Computed values

Within DD-r2SCANH+SOC, orthorhombic Sc2BiSbO8 (space group Immm, no. 71) is found to have a theoretical band gap of 3.14 eV.